Simulation summary

With DFT-r2SCAN, we obtain for ErLuCl6 [R-3] a cell volume per atom of 27.3 Å³ per atom. With r2SCAN+rVV10, we obtain for Pt3ThS4 [Pm-3n] a cell volume per atom of 18.6 Å³ per atom. With DFT-r2SCAN, we obtain for trigonal Cs2F6Pb [P-3m1] an E_ST (hole) of 1.69 eV and an energy of the self-trapped hole level above the valence band maximum of 4.37 eV. With DFT-r2SCAN, we obtain for rhombohedral AlInO3 [R3c] a theoretical energy gap of 3.14 eV.